{"formula": "W3Ta2Ti", "sg": "P-3m1", "xc": "r²SCAN+SOC", "volume [Å³ per atom]": 17}
{"formula": "Zr2AlIn", "sg": "I4/mmm", "xc": "r²SCAN", "volume [Å³ per atom]": 21}